Calculated properties

compound	symmetry	system	method	density of states within about 0.4 eV of the Fermi energy [states/eV per atom]
orthorhombic Mo3Ru5	Pmm2, orthorhombic	+3% biaxial strain in the (001) plane ({10-10} of the parent hexagonal lattice)	MS2	1.025